Calculated properties

AlInN₂ (P3m1, No. 156) | LAK | volume: 13.3 Å³ per atom
Pt₂SSe₃ (Cm, No. 8), +1.6% biaxial strain in the (100) plane | DFT (LDA) | computed band-gap energy: 0.00 eV